compound & space group & system & functional & remark & result \\
\hline
AuRhO$_2$ & No. 166 & - & mBJ & doubtful & computed smallest direct gap 1.868 eV \\
Y2WO6 & C2/m & - & r2SCAN & - & computed smallest direct gap 2.526 eV \\
C$_8$H$_{16}$N$_2$O$_8$S$_2$ & No. 2 & pressure: 4 GPa & DD-RSH-CAM & - & computed smallest direct gap 6.423 eV \\
Mo$_3$WO$_{12}$ & No. 8 & - & HSE06 & - & computed smallest direct gap 2.981 eV; median energy of the optical transitions 7.159 eV \\
SnPb$_2$Si$_{13}$ & No. 111 & +1.2% biaxial strain parallel to (001) & M06-SX & - & computed smallest direct gap 0.205 eV \\
HgCd2S2Se & R3m & on the lattice of HgZn2S2Se & SCAN0 & - & computed smallest direct gap 2.026 eV \\
LaYbH$_2$O$_4$ & No. 6 & - & r2SCAN & 4f levels left out & computed smallest direct gap 4.446 eV \\
Al2BNP2 & Cm & - & r2SCAN & - & computed smallest direct gap 0.694 eV \\